First-principles data

In experiments on TiAl3 (I4/mmm), the formation enthalpy is -0.3773 eV/atom (300 K). r2SCAN predicts that D022 TiAl3 [I4/mmm] has a ΔH_f of -0.44 eV per atom.

In the lab, HgSe (F-43m) shows a band gap of 0.0 eV (zero-gap material). r2SCAN gives tiemannite (HgSe) a theoretical bandgap energy of 0.00 eV.

PBEsol predicts that ZnInAsS [R3m] has a volume of 23.9 Å3/atom.

r2SCAN predicts that tetragonal Y3ZrIr2Rh2 [P4/mmm] (4 + 4 superlattice) has a ΔH_f of -0.92 eV per atom.

HISS gives Ni4In3Sn3 [P2/c] (2 + 2 superlattice) an electronic DOS in a window of about ±0.4 eV centered on the Fermi energy of 0.262 states/eV per atom.

optB88-vdW predicts that tetragonal ordered Hg0.5Cd0.5Se [I-42d] has a theoretical bandgap energy of 0.00 eV.

r2SCAN gives Sc2Hf4AsP [Amm2] (1 + 1 superlattice) a ΔH_f of -0.77 eV per atom.

r²SCAN+D3(BJ) gives a two-dimensional (2D) nanosheet of BSe a theoretical bandgap energy of 2.99 eV.

PBEsol predicts that tetragonal Zr8NiPtAlGa [P422] (1 + 1 superlattice) has a ΔH_f of -0.48 eV per atom.

PBEsol predicts that tetragonal Al2Te3 [I41md] has a CBM effective mass of 0.36 m_0.

r2SCAN gives CdHgSeS [P3m1] (3 + 3 superlattice) a mass per unit volume of 7.990 g/cm³, an average nearest-neighbor distance ⟨d_NN⟩ of 2.783 Å, a cell length a of 3.958 Å, a unit-cell parameter c of 19.49 Å, an average nearest-neighbor distance around Se (CN = 6) of 2.845 Å and an average nearest-neighbor distance around S (CN = 6) of 2.764 Å.

PBEsol predicts that tetragonal Cs2AgF5 [P4/mmm] has a ΔH_f of -2.00 eV per atom.

MACE-MPA-0+D3(BJ) (machine-learned potential) predicts that monoclinic GeSeS [P21/c] (2 + 2 superlattice) has a volume of 25.8 Å3/atom.

PBEsol+DMFT predicts that a two-dimensional (2D) nanosheet of NbS2H has a maximum long-time d-shell magnetic moment in the paramagnetic phase of 0.000 Bohr magnetons and a largest unscreened (instantaneous) d-shell local moment of 1.650 Bohr magnetons.

PET-OMat-S+D3(BJ) (machine-learned potential) gives monoclinic Cs2AuCuTeSe [Cm] (1 + 1 superlattice) a Hill-averaged shear modulus G_H of 5.72 GPa, a VRH-averaged elastic modulus E of 15.24 GPa, a maximum zone-centre vibrational frequency of the computational cell of 284.1 cm-1, a Poisson's ratio (Voigt–Reuss–Hill average) of 0.332, a longitudinal wave velocity of the polycrystalline aggregate of 2.107 km/s and a polycrystalline shear wave velocity of 1.056 km/s.

HSE06 gives tetragonal SrMgPF [P4/nmm] a volume of 19.9 Å3/atom.